DFT results

[r2SCAN+rVV10] tetragonal P4mm BaTiO3(001) slab between two Ru-terminated RuAl(001) contacts held at the same potential, 16 cation planes thick, ending in TiO2 below and BaO above, CsCl-type RuAl strained to fit the film, abrupt single-domain model, polarized away from the top interface, at the interface that the polarization points toward (remark: not checked against measurements; the electrode is strained by up to 5.9%): areal density of contacts from the film's O to the electrode's Ru = 12.7 per nm², shortest length of contacts from the film's O to the electrode's Ru = 2.06 Å, mean length of contacts from the film's O to the electrode's Ru = 2.07 Å, areal density of contacts from the film's Ti to the electrode's Ru = 25.4 per nm², shortest length of contacts from the film's Ti to the electrode's Ru = 2.76 Å, mean length of contacts from the film's Ti to the electrode's Ru = 2.76 Å